Simulation summary

When a neutral Cu vacancy in Mg2ScCu (space group P4mm) (32-atom cell) is calculated with DFT-PBEsol, the electronic density of states near the Fermi level (within about 0.4 eV) is 0.721 states/eV per atom. We ran r2SCAN+SOC on Sc5SnTe5 (space group C2/m) and found that its electronic density of states near the Fermi level (within about 0.4 eV) is 0.309 states/eV per atom. When the neutral Sr vacancy in Sr3Ni4Ge4 (space group No. 217) (33-atom host supercell) is calculated with DFT-PBEsol, the electronic density of states near the Fermi level (within about 0.4 eV) is 0.601 states/eV per atom. We ran optB88-vdW on La2Rh3Zn (space group No. 166) and found that its electronic density of states near the Fermi level (within about 0.4 eV) is 0.465 states/eV per atom.